formula	symmetry	system	theory	band gap of the r2SCAN+U starting point for G0W0 [eV]
MgMo2O4	Fd-3m	start: r²SCAN+U	DFT (r²SCAN+U)	2.77